Calculated properties

With HISS, we obtain for In₂AlGaTe₄ (No. 121) a volume per atom of 30.8 A^3/atom. With DFT (PBEsol), we obtain for CuAlSTe (No. 24) a volume per atom of 22.2 A^3/atom. With DFT-LDA, we obtain for Ag₂ZnPbTe₄ (No. 121) a volume per atom of 31.3 A^3/atom. Calculations on Ga5PN3Sb (Imm2) with DFT (PBEsol) yield a volume per atom of 15.7 A^3/atom.